Calculated properties

Formula & Case & Method & Ge displacement from the ideal lattice site [Å] \\
\hline
monoclinic ZrO$_2$ & germanium replacing zirconium, neutral & DFT (r2SCAN) & 0.23 \\